a shorted capacitor of polar (Pca21) Hf0.5Zr0.5O2 (001) between Ti-ended TiN(111) electrodes, 8 cation planes thick, ordered alloy, rock-salt TiN strained to fit the film, abrupt single-domain model, polarization counted from cubic fluorite, with 1/2 O removed for each outermost cation at its top interface; PBEsol on r2SCAN+rVV10 geometries (remark: not checked against measurements; such voltages were far off in lab checks, mostly with the wrong sign); V_built-in (top-electrode minus bottom-electrode electron barrier, zero electric displacement): 0.08 V
short-circuited TiN(111)/wz-Al₀.₆₇Sc₀.₃₃N(0001)/TiN(111) heterostructure with each electrode terminated by its Ti plane, 8 cation planes thick, ordered alloy with zigzag chains of the rarer cation, rock-salt TiN strained to fit the film, single domain, with Ga in place of all the outermost cations at its top interface; r2SCAN+rVV10 (remark: not checked against measurements; the electrode is strained by up to 5.6%; an interface reacted; carriers spilled into the film in r2SCAN+rVV10, so barriers and fields reflect a pinned band edge, not the interface; such voltages were far off in lab checks, mostly with the wrong sign); V_built-in (top-electrode minus bottom-electrode electron barrier, zero electric displacement): -1.14 V
a shorted capacitor of polar (Pca21) Hf0.5Zr0.5O2 (001) between Mo(110) electrodes, 8 cation planes thick, ordered alloy, bcc Mo strained to fit the film, abrupt single-domain model, polarization counted from cubic fluorite, with Sc in place of all the outermost cations and 1/2 O removed for each outermost cation at its top interface; PBEsol on r2SCAN+rVV10 geometries (remark: not checked against measurements; such voltages were far off in lab checks, mostly with the wrong sign); V_built-in (top-electrode minus bottom-electrode electron barrier, zero electric displacement): 0.22 V
a shorted capacitor of wurtzite Al0.67Sc0.33N (0001) between Pt(111) electrodes, 8 cation planes thick, ordered alloy with zigzag chains of the rarer cation, fcc Pt strained to fit the film, abrupt single-domain model, with Ti in place of the metal of the electrode's first plane at its top interface; RPBE on r2SCAN+rVV10 geometries (remark: not checked against measurements; an electrode reconstructed; such voltages were far off in lab checks, mostly with the wrong sign); V_built-in (top-electrode minus bottom-electrode electron barrier, zero electric displacement): -1.14 V
polar Pca2_1 ZrO₂(111) slab between the (0001) faces of two ruthenium electrodes shorted together, 6 cation planes thick, hcp Ru strained to fit the film, abrupt single-domain model, polarization counted from cubic fluorite, with 1/2 O removed for each outermost cation at its top interface; TASK on r2SCAN+rVV10 geometries (remark: not checked against measurements; such voltages were far off in lab checks, mostly with the wrong sign); V_built-in (top-electrode minus bottom-electrode electron barrier, zero electric displacement): -0.27 V
polar Pca2_1 ZrO₂(001) slab between the (110) faces of two tungsten electrodes shorted together, 8 cation planes thick, bcc W strained to fit the film, abrupt single-domain model, polarization counted from cubic fluorite, with 1/2 N added for each outermost cation at its top interface; TASK on r2SCAN+rVV10 geometries (remark: not checked against measurements; such voltages were far off in lab checks, mostly with the wrong sign); V_built-in (top-electrode minus bottom-electrode electron barrier, zero electric displacement): -0.23 V
bottom Mo(110) / wurtzite Al₀.₆₇Sc₀.₃₃N (0001) / top Al(111) capacitor at short circuit, 8 cation planes thick, ordered alloy with zigzag chains of the rarer cation, bcc Mo and fcc Al strained to fit the film, abrupt single-domain model; RPBE on r2SCAN+rVV10 geometries (remark: not checked against measurements; an electrode reconstructed; such voltages were far off in lab checks, mostly with the wrong sign); V_built-in (top-electrode minus bottom-electrode electron barrier, zero electric displacement): -0.17 V
a shorted capacitor of polar (Pca21) Hf0.5Zr0.5O2 (111) between Rh(111) electrodes, 6 cation planes thick, ordered alloy, fcc Rh strained to fit the film, abrupt single-domain model, polarization counted from cubic fluorite, with 1 O added for each outermost cation at its top interface; r2SCAN+rVV10 (remark: not checked against measurements; such voltages were far off in lab checks, mostly with the wrong sign); V_built-in (top-electrode minus bottom-electrode electron barrier, zero electric displacement): 0.70 V